r2SCAN+rVV10 run on free-standing (100) slab of polar orthorhombic (Pca21) ZrO₂ with 8 cation layers, polar axis ∥ c, surface O-to-F exchange (2 F per O) at a coverage of 2 exchanged O per 26 Å² on each face (remark: not checked against measurements) finished: layer-averaged cation Bader charge (cation layer 1 from the surface, mean of top and bottom) = 2.77 e, layer-averaged cation Bader charge (cation layer 2 from the surface, mean of top and bottom) = 2.68 e, layer-averaged cation Bader charge (cation layer 3 from the surface, mean of top and bottom) = 2.68 e, layer-averaged cation Bader charge (cation layer 4 from the surface, mean of top and bottom) = 2.68 e
r2SCAN+rVV10 run on unsupported (110) nanosheet comprising 6 cationic layers of t-Hf₀.₅Zr₀.₅O₂ (P42/nmc), indexed on a 3.6 × 3.6 × 5.2 Å cell, Hf and Zr in alternate planes, 1×2 cell, bare, held to its symmetry (remark: not checked against measurements; keeps its phase only while its symmetry is held) finished: layer-averaged cation Bader charge (cation layer 1 from the surface, mean of top and bottom) = 2.59 e, layer-averaged cation Bader charge (cation layer 2 from the surface, mean of top and bottom) = 2.67 e, layer-averaged cation Bader charge (cation layer 3 from the surface, mean of top and bottom) = 2.68 e
r2SCAN+rVV10 run on a free-standing (110) film of 4 cation layers cut from α-PbO2-type (Pbcn) SnO2, indexed on a 4.7 × 5.7 × 5.2 Å cell, bare (remark: not checked against measurements) finished: layer-averaged cation Bader charge (cation layer 1 from the surface, mean of top and bottom) = 2.52 e, layer-averaged cation Bader charge (cation layer 2 from the surface, mean of top and bottom) = 2.60 e
r2SCAN+rVV10 run on 2-cation-layer rutile (P42/mnm) GeO₂(100) slab in vacuum, clean surface (remark: not checked against measurements; the film left that phase as it relaxed, and what it became depends on the search) finished: layer-averaged cation Bader charge (cation layer 1 from the surface, mean of top and bottom) = 2.47 e
r2SCAN+rVV10 run on unsupported (101) nanosheet comprising 5 cationic layers of t-HfO₂ (P42/nmc), -1.5% biaxially strained bare slab, indexed to a 3.6 × 3.6 × 5.2 Å cell (remark: not checked against measurements) finished: layer-averaged cation Bader charge (cation layer 1 from the surface, mean of top and bottom) = 2.67 e, layer-averaged cation Bader charge (cation layer 2 from the surface, mean of top and bottom) = 2.68 e, layer-averaged cation Bader charge (cation layer 3 from the surface, mean of top and bottom) = 2.68 e
r2SCAN+rVV10 run on free-standing α-Al₂O₃(101̄0) thin film (corundum, R3̄c, 6 cation layers), clean slab, indexed to a 4.8 × 4.8 × 13.0 Å bulk cell (remark: not checked against measurements) finished: layer-averaged cation Bader charge (cation layer 1 from the surface, mean of top and bottom) = 2.48 e, layer-averaged cation Bader charge (cation layer 2 from the surface, mean of top and bottom) = 2.51 e, layer-averaged cation Bader charge (cation layer 3 from the surface, mean of top and bottom) = 2.51 e
r2SCAN+rVV10 run on free-standing (112)-oriented anatase TiO₂ film (I41/amd, 8 cation layers thick), clean surface (remark: not checked against measurements) finished: layer-averaged cation Bader charge (cation layer 1 from the surface, mean of top and bottom) = 2.25 e, layer-averaged cation Bader charge (cation layer 2 from the surface, mean of top and bottom) = 2.36 e, layer-averaged cation Bader charge (cation layer 3 from the surface, mean of top and bottom) = 2.36 e, layer-averaged cation Bader charge (cation layer 4 from the surface, mean of top and bottom) = 2.36 e
r2SCAN+rVV10 run on a free-standing (11-20) film of 10 cation layers cut from wurtzite (P63mc) ZnO, with 1 × (3 O replaced by 2 N) on each face per 29 Å² cell (remark: not checked against measurements) finished: layer-averaged cation Bader charge (cation layer 1 from the surface, mean of top and bottom) = 0.96 e, layer-averaged cation Bader charge (cation layer 2 from the surface, mean of top and bottom) = 1.09 e, layer-averaged cation Bader charge (cation layer 3 from the surface, mean of top and bottom) = 1.22 e, layer-averaged cation Bader charge (cation layer 4 from the surface, mean of top and bottom) = 1.26 e, layer-averaged cation Bader charge (cation layer 5 from the surface, mean of top and bottom) = 1.27 e